Simulation summary

TaNbPd in I4mm; r²SCAN; ρλ along the worst axis: 11.5 ×10⁻¹⁶ Ω m²
BaAg₂AuBr₈ in P1̄, No. 2; r²SCAN+rVV10; plasma energy ħω_p: 1.56 eV; Fermi-surface rms average of vF: 3.09 ×10⁵ m/s; ρλ: 67.5 ×10⁻¹⁶ Ω m²; minimum plasma frequency: 0.08 eV; maximum plasma frequency: 2.69 eV; ρ0λ along the best axis: 22.6 ×10⁻¹⁶ Ω m²
HfCoIrAl in F4̄3m, No. 216; r²SCAN; shear modulus μ: 93.9 GPa; modulus of elasticity: 243 GPa; Poisson coefficient: 0.30; theoretical density: 12.8 g/cm^3; bulk modulus B: 198 GPa; universal anisotropy factor AU: 0.31
Mn₃SbO₈ in P6₃mc, No. 186; r²SCAN+U; volume magnetization μ0M: 0.87 T; spin polarization of the density of states at the Fermi level: 100 %